Calculated properties

| Crystal | Symmetry | Case | Theory | Theoretical minimum direct band gap [eV] |
|---|---|---|---|---|
| Cd₂STe (112̄0) | R3m | 4.4 Å film | DFT-PBEsol | 2.064 |